{"formula": "fluorinated monoclinic HfO2(-111), with 18.3 F per nm²", "case": "recoil ejection of HfF from the surface, kick along the outward normal to the group HfF as a whole, which has 3 Hf-O and 4 Hf-F bonds to the surface and whose Hf lies 1.78 Å below the highest atom, 1.31 nm² cell at 0 K, one trajectory after a recoil of 13.84 eV, the departing fragment being the kicked atoms with any ligands that hung on them, less any that have broken away", "xc": "r²SCAN molecular dynamics", "sum of the atomic-sphere magnetic moments of the departing fragment at 15.17 fs [μB]": 0.00, "sum of the atomic-sphere magnetic moments of the departing fragment at 31.23 fs [μB]": 0.00, "sum of the atomic-sphere magnetic moments of the departing fragment at 47.73 fs [μB]": 0.00, "sum of the atomic-sphere magnetic moments of the departing fragment at 64.85 fs [μB]": 0.00, "sum of the atomic-sphere magnetic moments of the departing fragment at 85.85 fs [μB]": 0.00, "sum of the atomic-sphere magnetic moments of the departing fragment at 112.85 fs [μB]": 0.00}